Computed values

N on O's site in amorphous InGaZnO4 (cooled at 270 K/ps), at an O site originally bonded to Zn at 1.87 Å, Zn at 1.98 Å, In at 2.08 Å, In at 2.22 Å; HSE06 (remark: a learned potential made the glass; not checked against measurements, and a related check on crystals missed; one site in one model); energy of reaction of ½N2 with the oxygen vacancy of charge 0 to give a filled site of charge -1 (Fermi level at the bottom of the conduction band, negative if energetically favourable): 0.29 eV; energy of reaction of ½N2 with the oxygen vacancy of charge +2 to give a filled site of charge -1 (Fermi level at the bottom of the conduction band, negative if energetically favourable): -0.42 eV